{"formula": "CH₂CHCCH(a) → CH₂CHCC(a) + H(a) on the Cu(111) facet", "xc": "RPBE//rev-vdW-DF2", "remark": "not checked against measurements", "reaction energy for separately adsorbed reactants and products [eV]": 0.26}
{"formula": "amorphous InGaZnO4 with 6.9 OH per nm²", "case": "reaction [C6H6N]* + HfCl4 → Cl* + [C6H6N]HfCl3 at a full inhibitor layer of aniline (bound by aniline + OH* → C6H6N* + H2O; 4.3 per nm²), less one molecule per cell,, 1.16 nm² cell", "xc": "r²SCAN+rVV10", "remark": "not checked against measurements; one patch of a glass that a learned potential made; the slab has a lower form", "ΔE_rxn (separated reactants → adsorbed products) [eV]": -0.60}
{"formula": "clean molybdenum (110) surface", "case": "reaction MoO2Cl2 → MoO2Cl* + Cl* at a full inhibitor layer of butyl(dimethylamino)dimethylsilane (bound by SiMe2(nBu)(NMe2) → SiC8H20N* + ½ H2; 2.0 per nm²), 1.54 nm² cell", "xc": "r²SCAN+rVV10", "remark": "not checked against measurements; the inhibitors move aside, over an unknown barrier", "ΔE_rxn (separated reactants → adsorbed products) [eV]": -4.34}
{"formula": "Co(CH₂CHCH₂)(a) → Co(CH₂CHCH)(a) + H(a) on the Co(0001) facet", "xc": "optB88-vdW//rev-vdW-DF2", "remark": "this method puts whole depositions too far uphill", "reaction energy for separately adsorbed reactants and products [eV]": -0.01}
{"formula": "CCHCH₂CHCCCH₂CO* fragmentation step giving CH₂CCCHCH₂CHC* + CO* on an Ir(111) slab", "xc": "r²SCAN+rVV10//rev-vdW-DF2", "remark": "not checked against measurements", "reaction energy for separately adsorbed reactants and products [eV]": -0.64}
{"formula": "amorphous Al₂O₃ with 7.2×10¹⁴ OH/cm²", "case": "reaction [CH3S]* + MoCl5 → Cl* + [CH3S]MoCl4 at a full inhibitor layer of methanethiol (bound by MeSH + OH* → CH3S* + H2O; 4.5 per nm²), less one molecule per cell,, 1.11 nm² cell", "xc": "HSE06-D3(BJ)//r²SCAN+rVV10", "remark": "not checked against measurements; one patch of a glass that a learned potential made; the slab has a lower form", "ΔE_rxn (separated reactants → adsorbed products) [eV]": -1.96, "overall reaction energy, separated reactants to separated products [eV]": -0.94}
{"formula": "dissociation step *CCC → *C2 + *C on the (101̄1) facet of Ru", "xc": "optB88-vdW//rev-vdW-DF2", "remark": "not checked against measurements", "reaction energy for separately adsorbed reactants and products [eV]": -0.59}
{"formula": "the reaction BC* → B* + C* on Si-terminated IrSi(011) (axes b < a < c)", "xc": "optB88-vdW//rev-vdW-DF2", "remark": "not checked against measurements; the surface itself rearranges", "reaction energy for separately adsorbed reactants and products [eV]": 1.14}
{"formula": "SiCl₂I₂(ads) → SiClI₂(ads) + Cl(ads) on Si-terminated tetragonal MoSi₂(112)", "xc": "optB88-vdW//rev-vdW-DF2", "remark": "not checked against measurements; an adsorbate has partly split", "reaction energy for separately adsorbed reactants and products [eV]": -1.15}
{"formula": "the reaction SiHI* → SiH* + I* on Co/Si-terminated CoSi(100)", "xc": "rev-vdW-DF2", "remark": "not checked against measurements; a bond is so stretched that an adsorbate may be little more than its pieces", "reaction energy for separately adsorbed reactants and products [eV]": 0.20}
{"formula": "(101)-oriented α-cristobalite SiO₂ with surface Si–H species at an areal density of 4.9 nm⁻²", "case": "reaction MoOCl4 → MoOCl4* (with its Mo=O added across a bond of the surface's Si, which opens), 1.63 nm² cell", "xc": "r²SCAN+rVV10", "remark": "not checked against measurements", "ΔE_rxn (separated reactants → adsorbed products) [eV]": 0.47}
{"formula": "CH₂NH₂* ⟶ CHNH₂* + H* at the Al-terminated (110) facet of γ-phase TiAl", "xc": "rev-vdW-DF2", "remark": "not checked against measurements", "reaction energy for separately adsorbed reactants and products [eV]": -0.16}